Calculated properties

* monoclinic HfO2 (P21/c), interstitial O, net spin 1 μB at charge -1 and 0 μB at charge -2: DD-r2SCAN (remark: one charge is never the lowest (negative U); the host also self-traps holes; such values missed their lab check) emission width at 0 K (hole capture at charge -2) 0.52 eV